DFT results

compound & space group & method & remark & result \\
\hline
FeMn2S4 & C2/m & PBEsol & - & average distance from the Mn site to its 6 nearest neighbors 2.285 Å \\
tetragonal Au1 Ni2 V2 & P4/mbm, no. 127 & HISS & - & D(E) averaged from about 0.2 eV below to about 0.2 eV above E$_{F}$ 0.585 states/eV per atom \\
triclinic C$_{10}$H$_{6}$Cl$_{2}$N$_{2}$S$_{2}$ & P$\bar{1}$, no. 2 & r²SCAN+rVV10 & - & calculated smallest valence-to-conduction band gap at the same k-point 2.618 eV \\
trigonal Cd2 F6 Mg1 & P$\bar{3}$1m, no. 162 & RPA@r²SCAN & doubtful: it includes the strain energy of another functional's geometry & enthalpy of formation -2.76 eV per atom \\